Computed values

With DFT-PBEsol, we obtain for InGa₂B₂P₅ in R3m a bulk modulus of 94 GPa.
Calculations on Pb₆S₅Te in C2/m with DFT-PBEsol yield a bulk modulus of 56 GPa.